DFT results

amorphous Al3O3N, reaction Al-O + NH3 → Al-NH2 + H-O of one molecule with one Al-O bond, at one 1.98 Å bond picked for a low transition state, with the attacked Al bonded to 4 O and 1 N, and the leaving O to 3 Al at angles of 89° and 138° to the bond, in the product | r²SCAN+rVV10 (remark: a learned potential made the glass; other bonds change too; the attacked bond doesn't fully break) | leaving-group distance d(Al–O_lg) at the attacked Al: 2.39 angstrom | distance from the molecule-derived N to the attacked Al site: 2.02 angstrom | distance d(N–H) between the molecule's N and the H being transferred: 3.51 angstrom | interatomic distance between the departing O and the migrating H: 0.99 angstrom
LaAlO3 glass, reaction Al-O + CH3OH → Al-OCH3 + H-O of one molecule with one Al-O bond, at one 1.81 Å bond picked as typical, with the attacked Al bonded to 4 O, and the leaving O to 2 Al and 2 La at angles of 94°, 97° and 158° to the bond, at the transition state | r²SCAN+rVV10 (remark: a learned potential made the glass; other bonds change too; the attacked bond doesn't fully break) | leaving-group distance d(Al–O_lg) at the attacked Al: 1.87 angstrom | distance from the molecule-derived O to the attacked Al site: 2.42 angstrom | distance d(O–H) between the molecule's O and the H being transferred: 1.16 angstrom | interatomic distance between the departing O and the migrating H: 1.20 angstrom